First-principles data

r²SCAN+rVV10 gives non-crystalline 67.4SiO$_2$·22.1CaO·10.5La$_2$O$_3$ (remark: a learned potential made the glass; this method failed its lab check; its conductivities tend to be low) a Allen-Feldman thermal conductivity (100 K) of 0.382 W/(m K), a Allen-Feldman thermal conductivity (150 K) of 0.511 W/(m K), a Allen-Feldman thermal conductivity (200 K) of 0.597 W/(m K), a Allen-Feldman thermal conductivity (250 K) of 0.657 W/(m K), a Allen-Feldman thermal conductivity (400 K) of 0.762 W/(m K) and a Allen-Feldman thermal conductivity (500 K) of 0.799 W/(m K).
r²SCAN+rVV10 predicts that non-crystalline 81SiO$_2$·12.5Al$_2$O$_3$·6.5B$_2$O$_3$ (remark: a learned potential made the glass) has a harmonic heat capacity (100 K) of 0.269 J/(g K), a harmonic heat capacity (150 K) of 0.423 J/(g K), a harmonic heat capacity (200 K) of 0.555 J/(g K), a harmonic heat capacity (250 K) of 0.665 J/(g K), a harmonic heat capacity (300 K) of 0.758 J/(g K) and a harmonic heat capacity (400 K) of 0.900 J/(g K).